Computed values

BaSrNi₂O₆ (space group P-6m2) by r2SCAN+U => volume 13 Å³ per atom
LaGeSi (space group Immm) by r2SCAN meta-GGA => mean Bader basin volume (La) 23.1 Å³, mean Bader basin volume (Ge) 24.6 Å³, mean Bader basin volume (Si) 21.6 Å³
C₁₄H₁₃BrClN₃O₃ (space group P-1) by r2SCAN+rVV10 shifted to the HSE06 gap => refractive index at 589 nm (at 25° from a) 1.55, refractive index at 589 nm (at 23° from b) 1.99, refractive index at 589 nm (at 35° from c) 2.24
Ti₄ZnPN₂ (space group P-6m2) by r2SCAN meta-GGA => formation energy -1.3 eV per atom